Computed values

Task: estimate the PBEsol ΔSCF on r²SCAN+rVV10 geometries result for a surface Cu atom (bonded to 9 Cu, and to Al of the adsorbate; level with the adsorbate-free surface's top heavy atom) beside intact adsorbed AlH3(NMe3) on clean Cu(111) (adsorbed at a surface density of 1.14 × 10¹⁴ per cm²) (remark: its lab check passed, but had no case like this; at best metastable, as a reacted form is lower).
Answer: binding energy of the Cu 2p3/2 photoemission line (zero at the Fermi level, calibrated using one measured line) 932.71 eV and ΔBE(Cu 2p3/2) vs. the substrate peak -0.10 eV